Q: What does DFT-r2SCAN give for zinc-blende SiC (3C, F-43m) with 3.7% Al substitution on the C sublattice (1.8×10²¹ dopants/cm³) (neutral dopants in a periodic supercell, undoped r2SCAN lattice parameters, without SOC) (remark: not checked against measurements; the valence band edge is ill-defined)?
A: The theoretical mean energy of the lowest minority-spin impurity band in the gap (above the valence band edge) is 0.84 eV, the theoretical bottom of the lowest minority-spin impurity band in the gap (above the valence band edge) is 0.40 eV, the theoretical top of the lowest minority-spin impurity band in the gap (above the valence band edge) is 1.85 eV, the occupancy of the lowest minority-spin impurity band in the band gap is 95 %, the share on Al of the lowest minority-spin impurity band in the gap is 22 % and the percentage of the lowest-energy minority-spin dopant-induced gap band residing on atoms next to aluminum is 36 %.

Q: What does TASK on r²SCAN geometries give for the 4H polytype of SiC (P6₃mc) with gallium substituted for 6.25% of its carbon atoms (3.0×10²¹ dopants per cm³) (charge-neutral periodic doping, hexagonal site bonded to 4 silicon atoms, cell fixed to the undoped r2SCAN lattice, dopant site symmetry 3m, no spin-orbit interaction) (remark: not checked against measurements; another form is close in energy, and other methods may prefer it; the valence band edge is ill-defined)?
A: The theoretical mean energy of the lowest minority-spin impurity band in the gap (above the valence band edge) is 0.13 eV, the theoretical bottom of the lowest minority-spin impurity band in the gap (above the valence band edge) is -0.66 eV, the theoretical top of the lowest minority-spin impurity band in the gap (above the valence band edge) is 0.81 eV, the occupancy of the lowest minority-spin impurity band in the band gap is 100 %, the share on Ga of the lowest minority-spin impurity band in the gap is 30 % and the percentage of the lowest-energy minority-spin dopant-induced gap band residing on atoms next to gallium is 30 %.